First-principles data

Crystal & Symmetry & Case & Method & Remark & Formation energy [eV] \\
\hline
GaAgSbCl & R3m, no. 160 & neutral native silver interstitial ($\mathrm{Ag_{i}}$), 28-atom cell, from the pure elements & PET-MAD-S 1.6 (machine-learned potential) & - & 0.84 \\
ordered Hf$_{0.5}$Zr$_{0.5}$N & P$\bar{3}$m1, no. 164 & neutral vacancy on the nitrogen sublattice ($\mathrm{V_{N}}$) (next to 3 Hf and 3 Zr), 32-atom cell, from the pure elements & DFT-LDA & - & 4.25 \\
ordered Ge$_{0.5}$Si$_{0.5}$O$_2$ & P$\bar{4}$2$_1$m, no. 113 & neutral vacancy on the oxygen sublattice ($\mathrm{V_{O}}$) (next to 2 Ge and 1 Si), 24-atom cell, from the pure elements & GGA-PBE & doubtful: it includes the strain energy of another functional's geometry & 4.07 \\
PtSSe & P3m1, no. 156 & neutral hydrogen in an interstitial position ($\mathrm{H_{i}}$), 24-atom cell, from the pure elements & GGA-PBE & doubtful: it includes the strain energy of another functional's geometry & 0.84 \\
LiF & - & neutral native fluorine interstitial ($\mathrm{F_{i}}$), 32-atom cell, Li-rich & r²SCAN & - & 8.42 \\
AlGa$_2$P$_3$ & P3m1, no. 156 & neutral vacancy on the phosphorus sublattice ($\mathrm{V_{P}}$) (site 4 of 6), 36-atom cell, from the pure elements & rSCAN & doubtful: it includes the strain energy of another functional's geometry & 4.02 \\
ordered Ge$_{2.5}$Si$_{0.5}$N$_4$ & I$\bar{4}$, no. 82 & neutral vacancy on the germanium sublattice ($\mathrm{V_{Ge}}$) (site 2 of 2), 28-atom cell, from the pure elements & PET-OMat-S (machine-learned potential) & - & 7.65 \\
ordered MoS$_{0.75}$SeTe$_{0.25}$ & P3m1, no. 156 & neutral selenium-on-molybdenum antisite defect ($\mathrm{Se_{Mo}}$) (site 3 of 4), 36-atom cell, from the pure elements & PET-OMat-S (machine-learned potential) & doubtful: it includes the strain energy of another functional's geometry & 5.02 \\
ordered Zr$_{0.25}$Ti$_{0.75}$O$_2$ & Pm, no. 6 & neutral vacancy on the oxygen sublattice ($\mathrm{V_{O}}$) (site 8 of 8), 24-atom cell, from the pure elements & SevenNet-l3i5 (machine-learned potential) & - & 5.78 \\
SnLi$_2$N$_2$ & P$\bar{3}$m1, no. 164 & neutral vacancy on the lithium sublattice ($\mathrm{V_{Li}}$), 45-atom cell, from the pure elements & GGA-PBE & doubtful: it includes the strain energy of another functional's geometry & 2.27 \\
ordered Ta$_{0.75}$Nb$_{0.25}$C & P$\bar{6}$m2, no. 187 & neutral vacancy on the tantalum sublattice ($\mathrm{V_{Ta}}$) (site 2 of 2), 32-atom cell, from the pure elements & PET-MAD-S 1.6 (machine-learned potential) & - & 4.87 \\
VNb$_2$HfC$_4$ & R3m, no. 160 & neutral vacancy on the vanadium sublattice ($\mathrm{v_{V}}$), 32-atom cell, from the pure elements & DFT-LDA & doubtful: it includes the strain energy of another functional's geometry & 6.13 \\
Sr$_2$BaP$_2$O$_8$ & R$\bar{3}$m, no. 166 & neutral vacancy on the strontium sublattice ($\mathrm{V_{Sr}}$), 26-atom cell, from the pure elements & DFT-LDA & doubtful: it includes the strain energy of another functional's geometry & 10.10 \\
Ge$_5$Si$_7$ & Cm, no. 8 & neutral vacancy on the germanium sublattice ($\mathrm{V_{Ge}}$) (site 2 of 5), 36-atom cell, Ge-rich & TPSS & doubtful: it includes the strain energy of another functional's geometry & 3.33 \\
Be$_2$CaGe$_2$ & P4/nmm, no. 129 & neutral vacancy on the beryllium sublattice ($\mathrm{V_{Be}}$) (4-fold site), 30-atom cell, from the pure elements & GGA-PBEsol & - & 0.90 \\
2H-TaS$_2$ & - & neutral vacancy on the tantalum sublattice ($\mathrm{V_{Ta}}$), 24-atom cell, S-rich & GGA-PBE & doubtful: it includes the strain energy of another functional's geometry & 2.10 \\
ordered InP$_{0.4}$As$_{0.2}$Sb$_{0.4}$ & P1, no. 1 & neutral vacancy on the antimony sublattice ($\mathrm{V_{Sb}}$) (site 1 of 2), 30-atom cell, from the pure elements & PBE+D3 & doubtful: it includes the strain energy of another functional's geometry & 1.80 \\
IrNb$_3$ & Pm$\bar{3}$n, no. 223 & neutral niobium-on-iridium antisite defect ($\mathrm{Nb_{Ir}}$), 32-atom cell, Nb-rich & SevenNet-l3i5 (machine-learned potential) & - & -0.21 \\
TiSi$_3$O$_8$ & C2/m, no. 12 & neutral hydrogen in an interstitial position ($\mathrm{H_{i}}$), 36-atom cell, from the pure elements & r²SCAN & doubtful: it includes the strain energy of another functional's geometry & 0.90 \\
Al$_3$InC$_3$ & P$\bar{6}$m2, no. 187 & neutral aluminum-on-indium antisite defect ($\mathrm{Al_{In}}$), 28-atom cell, from the pure elements & GGA-PBEsol & - & -0.69 \\
ordered InAs$_{0.8}$Sb$_{0.2}$ & I$\bar{4}$, no. 82 & neutral antimony-on-arsenic antisite defect ($\mathrm{Sb_{As}}$), 30-atom cell, from the pure elements & PW91 & doubtful: it includes the strain energy of another functional's geometry & 0.41 \\
ordered Ga$_{0.4}$Al$_{0.6}$P$_{0.2}$Sb$_{0.8}$ & Cm, no. 8 & neutral antimony-on-aluminum antisite defect ($\mathrm{Sb_{Al}}$) (next to 3 P and 1 Sb), 30-atom cell, from the pure elements & GGA-PBEsol & - & 1.09 \\
Ta$_6$C$_2$N & P312, no. 149 & neutral vacancy on the carbon sublattice ($\mathrm{V_{C}}$) (site 1 of 2), 27-atom cell, from the pure elements & PET-OMAD-S (machine-learned potential) & - & 2.40 \\
AgYO2 & P63/mmc & neutral Cu interstitial, 32-atom cell, from the pure elements & MACE-MPA-0 (machine-learned potential) & doubtful & 1.57 \\
half-Heusler SnPtTi & F$\bar{4}$3m, no. 216 & neutral platinum-on-tin antisite defect ($\mathrm{Pt_{Sn}}$), 24-atom cell, from the pure elements & GGA-PBE & doubtful: it includes the strain energy of another functional's geometry & 2.06 \\
zinc-blende Si$_{0.5}$Ge$_{0.5}$ & - & neutral vacancy on the germanium sublattice ($\mathrm{V_{Ge}}$), 32-atom cell, Ge-rich & r²SCAN & - & 4.11 \\
ordered Ge$_{1.5}$Si$_{1.5}$N$_4$ & C2, no. 5 & neutral copper in an interstitial position ($\mathrm{Cu_{i}}$), 28-atom cell, from the pure elements & GGA-PBE & doubtful: it includes the strain energy of another functional's geometry & 6.90 \\
MgKP & Cmme, no. 67 & neutral copper in an interstitial position ($\mathrm{Cu_{i}}$), under -4.5% of biaxial strain in the (110) plane (on the ordered crystal's own axes), 24-atom cell, from the pure elements & MACE-MPA-0 (machine-learned potential) & - & 1.83 \\
Si7C & P-43m & neutral C-on-Si antisite (next to 1 C), 32-atom cell, Si-rich & optB88-vdW & doubtful: it includes the strain energy of another functional's geometry & 0.68 \\
VO2 & Pnma & neutral O vacancy (2-fold site), 24-atom cell, V-rich & GGA-PBEsol & - & 1.87 \\
Sn$_2$SiGe$_3$ & P3m1, no. 156 & neutral vacancy on the tin sublattice ($\mathrm{V_{Sn}}$) (site 2 of 2), 24-atom cell, from the pure elements & rev-vdW-DF2 & doubtful: it includes the strain energy of another functional's geometry & 1.25 \\
ordered WSe$_{1.75}$Te$_{0.25}$ & Cm, no. 8 & neutral vacancy on the selenium sublattice ($\mathrm{V_{Se}}$) (site 3 of 7), 24-atom cell, from the pure elements & GGA-PBEsol & doubtful: it includes the strain energy of another functional's geometry & 3.18 \\